Crystal  Space group  System  Theory  Remark  Result
Co3CuSe4S4  C2/m  -  r2SCAN+rVV10  -  density 5.663 g/cm³; mean distance to the nearest neighbour 2.274 Å; lattice constant a 9.652 Å; lattice constant b 6.899 Å; lattice constant c 7.673 Å; β of the conventional cell 128.2 °
Ba5SnS6  C2/m  +1.5% biaxial strain in the (100) plane  r2SCAN  -  volume 32.2 Å³ per atom
Ba2TlNbO6  R-3  uniaxial strain ∥ [0001]: -0.8%  HSE06  -  calculated smallest direct gap 3.988 eV; energy relative to the unstrained cell 0.510 meV/atom; uniaxial stress, positive in tension -1.389 GPa
Mg2TeS5  C2/c  -  mTASK  -  density of states within about 0.4 eV of the Fermi level 0.109 states/eV per atom
Sb4Ta2O11  P-1  -  r2SCAN  doubtful: two programs disagree under PBEsol  mean electron mass 1.13 electron masses
thortveitite-type indium germanate  -  -  HSE06  doubtful: two programs disagree under PBEsol  mean distance to the nearest neighbour 1.811 Å; shortest distance from O to its first shell of neighbours 1.721 Å; longest distance from O to its first shell of neighbours 1.752 Å
MgHg2Zn3Se6  Pmm2  -  GLLB-SC  -  mean electron mass 0.09 electron masses
TiMnFePt  Pmmm  uniaxial strain ∥ [001]: -2.4%  PBEsol  -  volume 13.2 Å³ per atom
Ag5Se2Cl  C2/m  -  vdW-DF-C09  doubtful: it includes the strain energy of another functional's geometry  energy of formation -0.07 eV per atom
In3GaAl2As6  Cm  biaxially strained by +2.4% in the (001) plane  r2SCAN  -  hole mass (harmonic mean over directions) 0.124 m_e; median energy of the optical transitions 3.974 eV; energy relative to the unstrained cell 10.18 meV/atom; mean in-plane stress, positive in tension 2.627 GPa
Ge3Si4C3  Cm  biaxially strained by +0.5% in the (100) plane  HSE06  -  volume 14.3 Å³ per atom
Sc4Te3Se  Fm-3m  -  r2SCAN  doubtful: two programs disagree under PBEsol  energy relative to the Cmmm order 47.37 meV/atom
Ta16Cu2Au2AlGa3  I422  -  r2SCAN  -  density of states within about 0.4 eV of the Fermi level 0.609 states/eV per atom
SrNiCu4  P-6m2  -  GAM  -  volume 16.7 Å³ per atom
LiSbS2  Pnma  -  rev-vdW-DF2  -  calculated band gap 1.63 eV
CaHgPH  P63mc  -  PBEsol  -  mean electron mass 0.31 electron masses